Calculated properties

Task: estimate the DFT (PBEsol) result for Ni3Pd3Ge2Si (Pm).
Answer: average bond length from Pd to its 11 closest atoms 2.692 angstrom